We ran r2SCAN+U on Li$_2$Ba$_3$UO$_6$ (C2/m, monoclinic) and found that its ⟨V$_{Bader}$⟩(Li) is 3.6 Å3, its ⟨V$_{Bader}$⟩(Ba) is 32.9 Å3, its ⟨V$_{Bader}$⟩(U) is 14.6 Å3 and its ⟨V$_{Bader}$⟩(O) is 17.2 Å3. We ran r2SCAN on Rh$_2$PtAl (Cmmm, orthorhombic) and found that its ⟨V$_{Bader}$⟩(Rh) is 16.7 Å3, its ⟨V$_{Bader}$⟩(Pt) is 16.7 Å3 and its ⟨V$_{Bader}$⟩(Al) is 6.0 Å3. We ran r2SCAN+U on Bi2ZnFeO6 (P4mm) and found that its ⟨V$_{Bader}$⟩(Bi) is 18.4 Å3, its ⟨V$_{Bader}$⟩(Zn) is 9.5 Å3, its ⟨V$_{Bader}$⟩(Fe) is 7.8 Å3 and its ⟨V$_{Bader}$⟩(O) is 12.5 Å3. When HgBeTe2 (Pna21) is calculated with r2SCAN+rVV10, the ⟨V$_{Bader}$⟩(Hg) is 28.0 Å3, the ⟨V$_{Bader}$⟩(Be) is 3.0 Å3 and the ⟨V$_{Bader}$⟩(Te) is 39.9 Å3. We ran r2SCAN on Sc$_3$Ir$_3$Ge$_2$B (P$\bar{6}$2m, hexagonal) and found that its ⟨V$_{Bader}$⟩(Sc) is 9.8 Å3, its ⟨V$_{Bader}$⟩(Ir) is 20.3 Å3, its ⟨V$_{Bader}$⟩(Ge) is 18.6 Å3 and its ⟨V$_{Bader}$⟩(B) is 8.2 Å3. When Sc$_3$In$_2$Ga (P4/mmm, tetragonal) is calculated with r2SCAN, the ⟨V$_{Bader}$⟩(Sc) is 13.3 Å3, the ⟨V$_{Bader}$⟩(In) is 30.0 Å3 and the ⟨V$_{Bader}$⟩(Ga) is 26.2 Å3. We ran r2SCAN on SrHfN$_2$ (P4/nmm, tetragonal) and found that its ⟨V$_{Bader}$⟩(Sr) is 18.8 Å3, its ⟨V$_{Bader}$⟩(Hf) is 11.7 Å3 and its ⟨V$_{Bader}$⟩(N) is 18.1 Å3. We ran r2SCAN on Ti$_3$Au$_2$In$_3$ (P$\bar{6}$2m, hexagonal) and found that its ⟨V$_{Bader}$⟩(Ti) is 11.8 Å3, its ⟨V$_{Bader}$⟩(Au) is 24.0 Å3 and its ⟨V$_{Bader}$⟩(In) is 22.8 Å3. We ran r2SCAN+rVV10 on AgPuH$_2$Cl$_8$ (P$\bar{1}$, triclinic) and found that its ⟨V$_{Bader}$⟩(Ag) is 16.9 Å3, its ⟨V$_{Bader}$⟩(Pu) is 17.6 Å3, its ⟨V$_{Bader}$⟩(H) is 3.9 Å3 and its ⟨V$_{Bader}$⟩(Cl) is 30.7 Å3. We ran r2SCAN on Sc$_6$Ir$_5$Sn (Immm, orthorhombic) and found that its ⟨V$_{Bader}$⟩(Sc) is 9.9 Å3, its ⟨V$_{Bader}$⟩(Ir) is 25.3 Å3 and its ⟨V$_{Bader}$⟩(Sn) is 23.7 Å3. We ran r2SCAN on InO(OH) (Pmn2$_1$, orthorhombic) and found that its ⟨V$_{Bader}$⟩(In) is 11.8 Å3, its ⟨V$_{Bader}$⟩(O) is 13.5 Å3 and its ⟨V$_{Bader}$⟩(H) is 1.3 Å3. When K2YNb5O15 (P4/mbm) is calculated with r2SCAN, the ⟨V$_{Bader}$⟩(K) is 18.6 Å3, the ⟨V$_{Bader}$⟩(Y) is 12.7 Å3, the ⟨V$_{Bader}$⟩(Nb) is 8.9 Å3 and the ⟨V$_{Bader}$⟩(O) is 14.2 Å3. We ran r2SCAN+rVV10 on CaSnCl$_6$ (C2/m, monoclinic) and found that its ⟨V$_{Bader}$⟩(Ca) is 13.4 Å3, its ⟨V$_{Bader}$⟩(Sn) is 12.3 Å3 and its ⟨V$_{Bader}$⟩(Cl) is 31.4 Å3. We ran r2SCAN on L12 NbCo$_3$ and found that its ⟨V$_{Bader}$⟩(Nb) is 12.0 Å3 and its ⟨V$_{Bader}$⟩(Co) is 11.8 Å3. We ran r2SCAN on LaZnGa$_6$ (P4/mmm, tetragonal) and found that its ⟨V$_{Bader}$⟩(La) is 23.4 Å3, its ⟨V$_{Bader}$⟩(Zn) is 15.6 Å3 and its ⟨V$_{Bader}$⟩(Ga) is 19.4 Å3. We ran r2SCAN on Li3US4 (I4/mmm, no. 139) and found that its ⟨V$_{Bader}$⟩(Li) is 3.7 Å3, its ⟨V$_{Bader}$⟩(U) is 18.1 Å3 and its ⟨V$_{Bader}$⟩(S) is 30.1 Å3. We ran r2SCAN on Cu$_6$OF$_{11}$ (P1, triclinic) and found that its ⟨V$_{Bader}$⟩(Cu) is 8.8 Å3, its ⟨V$_{Bader}$⟩(O) is 12.5 Å3 and its ⟨V$_{Bader}$⟩(F) is 12.3 Å3. When Sr$_3$Cu$_2$Fe$_2$O$_5$S$_2$ (I4/mmm, tetragonal) is calculated with r2SCAN, the ⟨V$_{Bader}$⟩(Sr) is 16.3 Å3, the ⟨V$_{Bader}$⟩(Cu) is 12.6 Å3, the ⟨V$_{Bader}$⟩(Fe) is 8.3 Å3, the ⟨V$_{Bader}$⟩(O) is 13.0 Å3 and the ⟨V$_{Bader}$⟩(S) is 23.1 Å3. When C$_{20}$H$_{10}$La$_2$O$_{18}$ (P$\bar{1}$, triclinic) is calculated with r2SCAN+rVV10, the ⟨V$_{Bader}$⟩(La) is 17.7 Å3, the ⟨V$_{Bader}$⟩(H) is 3.5 Å3, the ⟨V$_{Bader}$⟩(C) is 8.0 Å3 and the ⟨V$_{Bader}$⟩(O) is 15.9 Å3. We ran r2SCAN+rVV10 on KZnSnTe$_3$ (P2$_1$/m, monoclinic) and found that its ⟨V$_{Bader}$⟩(K) is 22.6 Å3, its ⟨V$_{Bader}$⟩(Zn) is 15.9 Å3, its ⟨V$_{Bader}$⟩(Sn) is 22.8 Å3 and its ⟨V$_{Bader}$⟩(Te) is 44.7 Å3. When Sc$_6$ReO$_{12}$ (R$\bar{3}$, rhombohedral) is calculated with r2SCAN, the ⟨V$_{Bader}$⟩(Sc) is 8.5 Å3, the ⟨V$_{Bader}$⟩(Re) is 9.4 Å3 and the ⟨V$_{Bader}$⟩(O) is 12.9 Å3. When Ag$_4$Au$_3$In (C2/m, monoclinic) is calculated with r2SCAN, the ⟨V$_{Bader}$⟩(Ag) is 17.0 Å3, the ⟨V$_{Bader}$⟩(Au) is 19.5 Å3 and the ⟨V$_{Bader}$⟩(In) is 17.2 Å3. We ran r2SCAN+rVV10 on Tl$_3$AcPu$_2$Se$_6$ (C2/m, monoclinic) and found that its ⟨V$_{Bader}$⟩(Tl) is 32.0 Å3, its ⟨V$_{Bader}$⟩(Ac) is 25.6 Å3, its ⟨V$_{Bader}$⟩(Pu) is 22.0 Å3 and its ⟨V$_{Bader}$⟩(Se) is 34.8 Å3. We ran r2SCAN on La2Zn2Ga (Cmmm) and found that its ⟨V$_{Bader}$⟩(La) is 24.2 Å3, its ⟨V$_{Bader}$⟩(Zn) is 21.6 Å3 and its ⟨V$_{Bader}$⟩(Ga) is 28.3 Å3. When Ra4Te3Se (Cmmm) is calculated with r2SCAN+rVV10, the ⟨V$_{Bader}$⟩(Ra) is 34.5 Å3, the ⟨V$_{Bader}$⟩(Te) is 57.6 Å3 and the ⟨V$_{Bader}$⟩(Se) is 49.1 Å3. We ran r2SCAN on ZrAsP (P4/nmm, tetragonal) and found that its ⟨V$_{Bader}$⟩(Zr) is 13.0 Å3, its ⟨V$_{Bader}$⟩(As) is 22.9 Å3 and its ⟨V$_{Bader}$⟩(P) is 17.7 Å3. We ran r2SCAN on Sc$_2$Cu$_3$ (Cmce, orthorhombic) and found that its ⟨V$_{Bader}$⟩(Sc) is 12.2 Å3 and its ⟨V$_{Bader}$⟩(Cu) is 19.0 Å3. We ran r2SCAN on Ca$_2$AgNiN$_2$ (Pmmm, orthorhombic) and found that its ⟨V$_{Bader}$⟩(Ag) is 21.8 Å3, its ⟨V$_{Bader}$⟩(Ca) is 13.0 Å3, its ⟨V$_{Bader}$⟩(Ni) is 18.8 Å3 and its ⟨V$_{Bader}$⟩(N) is 14.6 Å3. We ran r2SCAN on ScIrAl (Pnma, orthorhombic) and found that its ⟨V$_{Bader}$⟩(Sc) is 10.7 Å3, its ⟨V$_{Bader}$⟩(Ir) is 33.1 Å3 and its ⟨V$_{Bader}$⟩(Al) is 7.3 Å3. We ran r2SCAN on Zr$_5$Te$_4$ (I4/m, tetragonal) and found that its ⟨V$_{Bader}$⟩(Zr) is 17.9 Å3 and its ⟨V$_{Bader}$⟩(Te) is 34.9 Å3. We ran r2SCAN+U+rVV10 on NaCu$_2$HfCl$_8$ (P$\bar{1}$, triclinic) and found that its ⟨V$_{Bader}$⟩(Na) is 8.6 Å3, its ⟨V$_{Bader}$⟩(Cu) is 13.2 Å3, its ⟨V$_{Bader}$⟩(Hf) is 11.4 Å3 and its ⟨V$_{Bader}$⟩(Cl) is 29.6 Å3. When CaTi$_2$S$_4$ (C2/m, monoclinic) is calculated with r2SCAN, the ⟨V$_{Bader}$⟩(Ca) is 13.5 Å3, the ⟨V$_{Bader}$⟩(Ti) is 9.7 Å3 and the ⟨V$_{Bader}$⟩(S) is 27.7 Å3.